| compound | symmetry | case | functional | remark | result |
|---|---|---|---|---|---|
| P21/c ZrO2 co-doped with 3.12% Al and 3.12% Sc on the cation sublattice, charge-compensated by vacancies on 1.56% of O sites | - | unstressed, disorder represented by a single Zr30AlScO63 quasirandom cell | r2SCAN+rVV10 | - | average QTAIM atomic charge of Al 2.59 e; average QTAIM atomic charge of Zr 2.68 e; average QTAIM atomic charge of Sc 2.12 e; average QTAIM atomic charge of O -1.35 e |
| one adsorbed platinum atom on the (110) surface of Pt | - | - | transition-state theory on RPBE with PBEsol's prefactor | the same calculation in r2SCAN+rVV10 missed its lab check on barriers | single-path hopping rate in the most favourable direction at 25 °C 0.00050 s⁻¹; single-path hopping rate in the most favourable direction at 100 °C 0.70 s⁻¹; single-path hopping rate in the most favourable direction at 250 °C 2700 s⁻¹; single-path hopping rate in the most favourable direction at 400 °C 260000 s⁻¹ |
| clean Ru(0001) | - | band of the C-H stretch of CH3 bonded to Ru and Si (the 2nd highest in wavenumber of 3 such; one mode per cell) at the reacting site before the step Cl* + SiMe3* → SiMe3Cl (earlier: SiMe3Cl dissociates at its bond to Cl), simulation cell of 1.0 nm² | rev-vdW-DF2 | such values missed their lab check in r2SCAN+rVV10 | harm. freq. 2566 cm^-1 |
| single gas-phase pair of neutral He and Co atoms | - | spin-polarized (unrestricted), lowest state found | scalar-relativistic Hartree-Fock | unlike r2SCAN's | N_α − N_β at R = 1.2 Å 3; N_α − N_β at R = 1.3 Å 3 |
| OH adsorbed on amorphous SiO2 with 4.1 OH per nm² | - | coverage 0.69 per nm², intact | HSE06-D3//r2SCAN+rVV10 | the same calculation in r2SCAN+rVV10 missed its lab check; distant slab atoms move, so it may depend on the cell's size; one small patch, and a learned potential made the glass; the surface is metastable, as it has a lower form; a bond of the surface opens | adsorption energy, defined as E(adsorbate/surface) − E(surface) − E(free adsorbate) -0.82 eV |
| tantalum metal (Ta) | Im-3m | F in an interstitial position, at 1 bar F2, assuming no compound formation | r2SCAN | not checked against measurements; beyond the dilute limit, so only a formal value | base-10 logarithm of the solid solubility of fluorine at 100 °C in atoms per matrix atom 21.2; base-10 logarithm of the solid solubility of fluorine at 400 °C in atoms per matrix atom 10.2; base-10 logarithm of the solid solubility of fluorine at 800 °C in atoms per matrix atom 5.2 |
| gaseous AuMe(C2H4) | - | name: (ethylene)(methyl)gold | ωB97M-V without VV10//ωB97X-D3(BJ) | not checked against measurements | static isotropic electronic polarizability α_iso 10.8 Å^3 |
| clean surface of InGaZnO4 in the amorphous phase | - | surface Ga atom (bonded to 4 O, and to O of the adsorbate; 2.2 Å below the adsorbate-free surface's top heavy atom) beside intact adsorbed RuO4, at a coverage of 0.86/nm² | PBEsol ΔSCF on r2SCAN+rVV10 geometries | its lab check passed, but had no case like this; one small patch, and a learned potential made the glass; its calibration, in a metal, may not carry over | Ga 2p3/2 core-electron binding energy (CEBE) from the adsorbate-free substrate's vacuum level on a scale anchored to one measured line 1123.32 eV |
| clean Mo(110) | - | Si atom (bonded to O and 3 C) of intact adsorbed SiMe3(OEt), at a coverage of 0.89/nm² | PBEsol ΔSCF on r2SCAN+rVV10 geometries | its lab check passed, but had no case like this; the hole is probably overscreened in this small cell | binding energy E_b of the silicon 2p3/2 level with respect to the Fermi energy after calibration to one experimental line 101.53 eV |
| gas-phase reaction TeH(CF3) → TeH + CF3 | - | - | CCSD(T)//PBE0-D3(BJ) | spin-orbit coupling is treated only roughly | bond dissociation enthalpy, ΔH_298 212.5 kJ/mol |
| Cu2O(100) with 5.6 bridging OH per nm² (a model of copper's native oxide) | - | reaction O-H* + MoO2Br2 → O-MoOBr2(OH)*, 1.43 nm² cell | r2SCAN+rVV10 | not checked against measurements | energy of the adsorbed products relative to the separated reactants, with surface annealing -1.92 eV |
| atomic Cu adsorbed on Cu(111) | - | - | optB88-vdW//rev-vdW-DF2 | the same calculation in rev-vdW-DF2 missed its lab check | formation energy against Cu(s) 0.76 eV |
| amorphous In-Ga-Zn-O (In:Ga:Zn = 1:4:1) | - | Zn atom (bonded to 5 O; 3.47 Å from the defect) at an O vacancy (charge 0; the missing O was bonded to 3 Ga; nearest metals Ga at 1.5 Å, Ga at 1.7 Å, Ga at 2.3 Å, Ga at 3.1 Å and Zn at 3.1 Å) | HSE06 on r2SCAN geometries | such values missed their lab check; a learned potential made the glass | QCC C_Q for Zn-67 -15.9 MHz |
| thermal ALD of TiAl on Al-terminated γ-TiAl(110) from Ti(N(CH3)2)2Cl2, then Al(N(CH3)2)3, then H2 | - | doses: 10 Pa for 2 s then 100 Pa for 10 s then 100 Pa for 10 s, with 5 s purges | a mean-field microkinetic model on rev-vdW-DF2 (worse than guessing on published processes) | this model missed its lab check; growth from the precursor alone may be false; the model has no sink for the precursor's carbon, so any that stays limits growth; saturation is unsure, as dense layers rebuild the surface; no growth of TiAl, with solid TiC favoured; that may be false, as this functional puts deposition too far uphill | net growth per cycle of aluminum at a deposition temperature of 100 °C 0.00 atoms/nm²; net growth per cycle of titanium at a deposition temperature of 100 °C 0.00 atoms/nm²; net growth per cycle of aluminum at a deposition temperature of 200 °C 0.00 atoms/nm²; net growth per cycle of titanium at a deposition temperature of 200 °C 0.00 atoms/nm²; net growth per cycle of aluminum at a deposition temperature of 400 °C 0.00 atoms/nm²; net growth per cycle of titanium at a deposition temperature of 400 °C 0.00 atoms/nm² |
| gas-phase reaction Al(nPr)Cl2 → AlHCl2 + propene | - | - | ωB97M(2)//PBE0-D3(BJ) | not checked against measurements | ΔH_rxn at 298 K 121.5 kJ/mol |
| splitting of AlCl2(NH3)⁺ in vacuum into neutral AlCl2 and the NH3 cation | - | - | ωB97M-V//ωB97X-D3(BJ) | not checked against measurements | energy of dissociation at 0 K 5.25 eV |
| *SiHCl → *SiCl + *H over Rh(211) | - | - | RPBE//rev-vdW-DF2 | - | activation energy from the adsorbed reactant 0.16 eV |
| aqueous Y-O scission with HF2⁻ as the etching species (Y(OH)F(H2O)-OY(OH)2(H2O) cluster for Y2O3) | - | 1 M etchant, 3 more waters treated explicitly, bond from the metal to the incoming group forms first | LC-ωPBE-D3(BJ)/SMD//B3LYP-D4 | this method missed its lab check; the change with temperature is unreliable; rough, as its top isn't a saddle; the metal has fewer neighbors than in many solids, so may react far more easily than its film; the metal may hold too few waters; ωB97M-V's barriers on metals are below measured ones; forms with a further bridge, which can be much lower, were left out | per-bond log10 TST rate (rate in s⁻¹) for 1 M etchant at T = 80 °C 6.9 |
| reactant complex of the gas-phase reaction Ru(EtCp)(dmpd) + C6H5OH → Ru(OC6H5)(EtCp) + Hdmpd | - | singlet; second reactant: a molecular model of a phenolic hydroxyl; surface modeled: an oxidised carbon mask, or a resist; Hdmpd: 2,4-dimethyl-1,3-pentadiene, dmpd: 2,4-dimethylpentadienyl | PBE0-D3(BJ)//ωB97X-D3(BJ) | not checked against measurements | H − H(separated reactants) at 298 K -38.5 kJ/mol |
| PZT 50/50 (Pb2ZrTiO6) | R3m | Cr replacing Zr | HSE06 | - | distance between Cr and its nearest neighbor O in the -1 charge state 1.95 Å; Cr off-site displacement, q = -1 0.19 Å |
| gallium zinc oxide (amorphous, 1 Ga per 2 Zn) | - | O atom (bonded to 1 Ga and 3 Zn; 3.47 Å from the defect) at interstitial H (charge -1; as a hydroxyl; nearest metals Ga at 2.3 Å, Ga at 2.5 Å, Ga at 2.6 Å, Zn at 3.1 Å and Zn at 3.1 Å) | r2SCAN | such values missed their lab check; a learned potential made the glass; metals trap two of the electrons, and in HSE06 such forms are almost never as stable as charge +1 | oxygen-17 quadrupolar coupling C_Q 1.40 MHz; electric field gradient asymmetry parameter 0.78 |
| W(110) with a terrace F density of 3.5 per nm² | - | etch step *WOF + *F → WOF2(g) (the W is an adatom, and takes F from the terrace), cell area 1.13 nm² | RPBE//r2SCAN+rVV10 | not checked against measurements | activation energy 0.50 eV; E_TS − E_products(ads) 0.08 eV |
| monoclinic zirconium oxide | P2_1/c | F replacing O, Wyckoff position 4e, coordinated by 3 Zr and 1 O at 2.21 Å on average, Δμ_i = 0 for all elements (elemental references) | r2SCAN with HSE06 band edges | not checked against measurements | formation energy with the Fermi level at midgap -1.21 eV; ground-state defect charge for E_F − E_V = E_g/2 1 e |
| P2 adsorbed on Al-terminated RuAl(100) | - | - | rev-vdW-DF2 | - | nearest surface Al distance from adsorbate P 2.34 Å; nearest surface Ru distance from adsorbate P 2.85 Å; P-P bond length of the adsorbed species 2.23 Å |